Computed values

crystal; system; functional; remark; result
gaseous Rh(O2CH)2; name: bis(formato)rhodium; B2GP-PLYP-D3(BJ)//ωB97X-D3(BJ); "not checked against measurements; a ground state's spin is unsure"; AIE 9.20 eV
gaseous P(tBu)Cl2; name: (tert-butyl)dichlorophosphine; CCSD(T)//ωB97X-D3(BJ); not checked against measurements; "AIE 8.73 eV; adiabatic electron affinity (AEA) 0.77 eV; vertical detachment energy of the anion 2.68 eV"
gaseous Me2NNH2; name: 1,1-dimethylhydrazine; r2SCAN-D4//ωB97X-D3(BJ); -; AIE 6.97 eV
gaseous CF2C(O)OH; -; ωB97M-V//ωB97X-D3(BJ); not checked against measurements; AIE 8.87 eV
gaseous AsEt2; name: diethylarsenic; B2GP-PLYP-D3(BJ)//ωB97X-D3(BJ); -; AIE 7.42 eV
gaseous LaH; name: lanthanum monohydride; PBE0-D3(BJ)//ωB97X-D3(BJ); not checked against measurements; "AIE 5.56 eV; vertical electron affinity (VEA) 0.66 eV; adiabatic electron affinity (AEA) 0.68 eV; vertical detachment energy of the anion 0.74 eV"
gaseous BMe2(NMe2); name: (dimethylamino)dimethylborane; PBE0-D3(BJ)//ωB97X-D3(BJ); not checked against measurements; AIE 8.21 eV
gaseous TiF; name: titanium monofluoride; CCSD(T)//ωB97X-D3(BJ); not checked against measurements; "AIE 6.93 eV; vertical electron affinity (VEA) 1.06 eV; adiabatic electron affinity (AEA) 1.08 eV; vertical detachment energy of the anion 1.11 eV"
gaseous SiF3Br; name: bromotrifluorosilane; r2SCAN-D4//ωB97X-D3(BJ); -; AIE 11.50 eV
gaseous CS; name: carbon monosulfide; r2SCAN-D4//ωB97X-D3(BJ); -; AIE 11.16 eV
gaseous GaH2(NEtMe); name: (ethylmethylamido)dihydridogallium; ωB97M-V//ωB97X-D3(BJ); not checked against measurements; AIE 7.77 eV
gaseous LaFCl2; name: dichlorofluorolanthanum; r2SCAN-D4//ωB97X-D3(BJ); not checked against measurements; "AIE 9.74 eV; vertical electron affinity (VEA) 1.21 eV; adiabatic electron affinity (AEA) 1.23 eV; vertical detachment energy of the anion 1.40 eV"
gaseous TaCl4(NEtMe); name: tetrachloro(ethylmethylamido)tantalum; B2GP-PLYP-D3(BJ)//ωB97X-D3(BJ); "not checked against measurements; the ion is at best metastable"; AIE 8.45 eV
gaseous SbH(NEtMe); name: (ethylmethylamido)hydridoantimony; ωB97M-V//ωB97X-D3(BJ); not checked against measurements; AIE 6.68 eV
gaseous CrO2Me; name: methyldioxochromium; ωB97M-V//ωB97X-D3(BJ); not checked against measurements; adiabatic IE with rearrangement upon ionization 7.61 eV
gaseous CH3C(CH2)2; -; ωB97M-V//ωB97X-D3(BJ); not checked against measurements; AIE 7.79 eV
gaseous Rh(C2H4)2; name: bis(ethylene)rhodium; ωB97M-V//ωB97X-D3(BJ); "not checked against measurements; a ground state's spin is unsure"; AIE 6.96 eV
gaseous GaCl2(NH2); name: amidodichlorogallium; CCSD(T)//ωB97X-D3(BJ); not checked against measurements; "AIE 9.88 eV; adiabatic electron affinity (AEA) 1.09 eV; vertical detachment energy of the anion 2.68 eV"
gaseous OsI4; name: osmium tetraiodide; ωB97M-V//ωB97X-D3(BJ); "not checked against measurements; the ion may have a lower form"; AIE 8.30 eV
gaseous GaH2Me; name: dihydrido(methyl)gallium; ωB97M-V//ωB97X-D3(BJ); not checked against measurements; "AIE 9.32 eV; adiabatic electron affinity (AEA) 0.05 eV; vertical detachment energy of the anion 0.70 eV"
gaseous Ta(OMe); name: methoxotantalum; ωB97M-V//ωB97X-D3(BJ); "not checked against measurements; a ground state's spin is unsure"; AIE 6.65 eV
gaseous c-Si6H12; name: cyclohexasilane; r2SCAN-D4//ωB97X-D3(BJ); -; AIE 8.59 eV
gaseous MoCl4(OH); name: tetrachloro(hydroxo)molybdenum; ωB97M-V//ωB97X-D3(BJ); not checked against measurements; "AIE 9.22 eV; vertical electron affinity (VEA) 3.80 eV; adiabatic electron affinity (AEA) 4.17 eV; vertical detachment energy of the anion 4.44 eV"
gaseous CH3CHF2; name: 1,1-difluoroethane; r2SCAN-D4//ωB97X-D3(BJ); -; AIE 11.25 eV
gaseous Co(OMe); name: methoxocobalt; B2GP-PLYP-D3(BJ)//ωB97X-D3(BJ); "not checked against measurements; a ground state's spin is unsure"; "AIE 7.49 eV; vertical electron affinity (VEA) 1.18 eV; adiabatic electron affinity (AEA) 1.29 eV"
gaseous Fe(dmbd)(CO); name: carbonyl(2,3-dimethylbutadiene)iron; ωB97M-V//ωB97X-D3(BJ); "not checked against measurements; spin-contaminated"; AIE 6.08 eV
gaseous AlMe(nBu); name: butyl(methyl)aluminium; PBE0-D3(BJ)//ωB97X-D3(BJ); -; AIE 5.66 eV
gaseous MnO2; name: manganese dioxide; B2GP-PLYP-D3(BJ)//ωB97X-D3(BJ); "not checked against measurements; the double hybrid and the other functionals disagree; spin-contaminated; a ground state's spin is unsure; an electronic state is unsure"; AIE 11.74 eV
gaseous InMe(OCH2CF3); name: methyl(2,2,2-trifluoroethoxo)indium; ωB97M-V//ωB97X-D3(BJ); not checked against measurements; AIE 6.54 eV
gaseous SbClI; name: chloroiodoantimony; ωB97M-V//ωB97X-D3(BJ); not checked against measurements; AIE 8.10 eV
gaseous WOCl3(NCMe); name: (acetonitrile)trichlorooxotungsten; ωB97M-V//ωB97X-D3(BJ); not checked against measurements; AIE 7.66 eV
gaseous WClBr2; name: dibromochlorotungsten; CCSD(T)//ωB97X-D3(BJ); "not checked against measurements; a ground state's spin is unsure"; AIE 8.06 eV